Computed values

r²SCAN+rVV10//rev-vdW-DF2 run on reaction Si3H8* → SiH3SiHSiH3* + H* on Si-terminated PtSi(011) (axes b < a < c) precovered with 3.8 CH2CHCH2 per nm², simulation cell of 1.58 nm² in the surface plane (remark: the same calculation in rev-vdW-DF2 missed its lab check on clean surfaces' barriers) finished: activation barrier from the adsorbed reactant = 1.19 eV, reverse activation barrier from the separately adsorbed products = 1.75 eV, energy of the transition state relative to the gas-phase reactant = 0.70 eV, energy of the transition state less that on the clean surface, both relative to the gas = 1.13 eV
rev-vdW-DF2 run on reaction Al(N(CH3)2)3* → Al(N(CH3)2)2* + N(CH3)2* on Al-terminated θ-CuAl2(001) precovered with 2.2 dmap per nm², 1.83 nm² cell, dmap: 1-dimethylamino-2-propoxide (remark: this method missed its lab check on clean surfaces' barriers; the layer rearranges into a higher form than its reference, and a lower one may exist; the surface itself rearranges) finished: activation barrier from the adsorbed reactant = 1.02 eV
optB88-vdW//rev-vdW-DF2 run on reaction Ir(C2H4)2(Cp)* → Ir(C2H4)2* + (Cp)* on Ir(111) precovered with 5.0 O per nm², simulation cell of 1.61 nm² in the surface plane (remark: the same calculation in rev-vdW-DF2 missed its lab check on clean surfaces' barriers; the saddle is mainly another motion than the bond's breaking) finished: activation barrier from the adsorbed reactant = 1.09 eV
r²SCAN+rVV10//rev-vdW-DF2 run on the reaction Al(acac)(CH3)* → Al(CH3)* + acac* on Pt(111), acac: acetylacetonate (remark: the same calculation in rev-vdW-DF2 missed its lab check; DFT didn't follow the whole path) finished: activation barrier from the adsorbed reactant = 1.51 eV
rev-vdW-DF2 run on the reaction CHC* → C2* + H* on Al-terminated D023-ZrAl3(110) (remark: this method missed its lab check) finished: activation barrier from the adsorbed reactant = 0.90 eV
rev-vdW-DF2 run on Al(iPr-amd)(CH3)2* → Al(CH3)2* + iPr-amd* on the Al-terminated Ni2Al3(10-11) surface, iPr-amd: N,N'-diisopropylacetamidinate (remark: this method missed its lab check; the saddle has no imaginary mode on a rigid slab; the barrier may be far too high, as the path may not begin at the reactant's lowest pose; the saddle is mainly another motion than the bond's breaking) finished: activation barrier from the adsorbed reactant = 0.55 eV, energy of the transition state relative to the gas-phase reactant = -1.18 eV
optB88-vdW//rev-vdW-DF2 run on cleavage of Si2Cl6* to 2 SiCl3* on Co/Si-terminated CoSi(100) at 2.6 CH2CHCH2 nm⁻² precoverage, simulation cell of 1.17 nm² in the surface plane (remark: the same calculation in rev-vdW-DF2 missed its lab check on clean surfaces' barriers; it may split as it lands) finished: activation barrier from the adsorbed reactant = 1.48 eV
RPBE//rev-vdW-DF2 run on reaction Ru(hfac)2(CO)2* → Ru(hfac)2(CO)* + CO* on Ru(0001) precovered with 3.8 CO per nm², 1.59 nm² cell, hfac: hexafluoroacetylacetonate (remark: the reactant is unbound in this method, so this means little) finished: activation barrier from the adsorbed reactant = 0.14 eV